Compound  Symmetry  Case  Method  Remark  Result  experiment
MnNa4O4  P-1, #2  -  r²SCAN+U  -  volume 13.3 Å³ per atom  -
YbAgAl2  R-3m  -  r2SCAN meta-GGA  -  net moment 0.00 μB per atom  -
CaAcIn  P63/mmc  (11-20) surface  DFT (PBEsol)  -  work function 3.23 eV  -
Ca2PN3  Cmce, #64  -  DD-RSH-CAM  -  calculated band gap 4.68 eV  -
strontium dialuminate  C2/c, #15  -  a calculation of effective masses (r²SCAN on HSE06's structure, without spin-orbit coupling)  or more  hole mass in the heaviest direction 50 mₑ  -
D03 triiron silicide  -  (331) face  r2SCAN meta-GGA  -  surface energy 2.30 J/m²  -
BiIn2Pt3  Cmcm, #63  -  r²SCAN+rVV10  -  density 13.63 g/cm³; energy above competing phases 10 meV/atom; cohesive energy 4.86 eV/atom; states at Fermi level 0.38 per eV per atom  -
Nb3MnO6  C2/m, #12  -  r2SCAN meta-GGA  -  largest atomic moment 4.26 μB; magnetisation 0.00 T; lead of parallel spins over the best other order -18 meV per magnetic atom  -
ordered Ga0.5Al0.5As0.5P0.5  R3m, #160  -  TASK  -  calculated band gap 2.20 eV  -
anti-K2NiF4-type Bi2Ca4O  -  -  r²SCAN+rVV10  -  density-of-states mass of the electrons 0.32 mₑ; density-of-states mass of the holes 0.70 mₑ; electrons' least distance to the next band, among the states near their edge 0.38 eV; electron mass in the lightest direction 0.19 mₑ; electron mass in the heaviest direction 1.08 mₑ; distance from the electrons' edge to the other spin's 0.00 eV  -
Nd3Dy  P63/mmc  -  r²SCAN+rVV10  4f moments left out  largest atomic moment 0.19 μB; magnetisation 0.00 T; size of the spin polarisation at Fermi level 0.00 %; lead of parallel spins over the best other order -8 meV per magnetic atom  -
Y3Te2  Pnma, #62  (100) face  r2SCAN meta-GGA  on (100), next to Y  barrier to splitting adsorbed CH4 in r2SCAN 0.63 eV; barrier to splitting gaseous CH4 in r2SCAN 0.417 eV; energy of CH4's fragments side by side in r2SCAN -1.09 eV; transition-state energy for splitting CH4 in r2SCAN 0.42 eV  -
TiPd3Al  Cmcm  -  r2SCAN meta-GGA  -  energy of formation -0.76 eV per atom  -
Ga3Ti2Zr3  P63/mcm, #193  -  r²SCAN+rVV10  the magnetic order is undecided  largest atomic moment 0.58 μB; magnetisation 0.14 T; size of the spin polarisation at Fermi level 45 %; lead of parallel spins over the best other order 1 meV per magnetic atom  -
Zr3AlC2 MAX phase  P63/mmc  (0001) surface, sites: 1  RPA, on RPBE's structures  -  adsorption energy of CO in the RPA -2.49 eV  -
In2IrLi  Fm-3m, #225  neutral missing lithium atom (V_Li)  r2SCAN meta-GGA  -  change of the net moment by a vacancy 0.00 μB  -
Zr6C5O  C2/m, #12  -  r2SCAN meta-GGA  -  adsorption energy of F by r2SCAN -1.761 eV  -
Al3Ag2Ca  P6/mmm, #191  (11-21) face  r2SCAN meta-GGA  -  surface energy 1.08 J/m²  -
1T-PtSe2  P-3m1  -  r²SCAN+rVV10  -  bulk modulus 45 GPa  -
AgAlGeSe4  I-4  neutral Ag vacancy  r2SCAN meta-GGA  -  change of the net moment by a vacancy 0.00 μB  -
Hf7PdBaO16  P1, #1  -  r²SCAN0  the magnetic order is undecided  net moment 0.08 μB per atom  -
Ga3AgMg2  Cmcm, #63  (201) face  r2SCAN meta-GGA  -  surface energy 0.59 J/m²  -
InTi2N  P63/mmc, #194  -  r2SCAN meta-GGA  -  volume 14.3 Å³ per atom  -
gamma-indium(III) selenide  -  -  a search for surface states (r²SCAN+rVV10)  may differ on a face or cut of like energy; a learned potential puts a cut that couldn't be used 0.12 J/m² lower  calculated reach of empty surface states into the gap 0.00 eV; calculated reach of filled surface states into the gap 0.21 eV; calculated part of the gap that surface states fill 0.21 eV  -
CsCl-type ZnZr  -  (111) face  r2SCAN meta-GGA  -  work function 3.90 eV  -
Bi3Pd2Sr2  Cmcm, #63  -  r²SCAN+rVV10  with most of the surface rearranged  elongation of the equilibrium shape 1.15; flatness of the equilibrium shape 1.125; mean surface energy of the equilibrium shape 0.64 J/m²; formation energy of a 5 nm particle -0.564 eV per atom; sphericity of the equilibrium shape 0.95  -
orthorhombic dimolybdenum carbide  -  (110) face  r2SCAN meta-GGA  -  work function 3.80 eV  Mo2C (phase not stated): work function = 4.74 eV
rhombohedral Sb  R-3m  (0001) surface  RPBE  -  adsorption energy of H by RPBE 0.90 eV; adsorption energy of OH by RPBE 0.86 eV; adsorption energy of H less that of OH by RPBE 0.04 eV  -
Ti5Si4  Pnma  (021) surface  DFT (PBEsol)  -  surface energy 2.25 J/m²  -
H-type lanthanum disilicate  -  (100) face  r2SCAN meta-GGA  -  ionization potential 6.94 eV  -
Fe4V  Fmmm, #69  (001) face  RPBE  -  adsorption energy of O by RPBE -0.74 eV; adsorption energy of C by RPBE 0.95 eV; adsorption energy of C less that of O by RPBE 1.686 eV  -
GaCu2BO4  I-4, #82  -  HSE06 hybrid DFT  -  calculated band gap 1.55 eV  -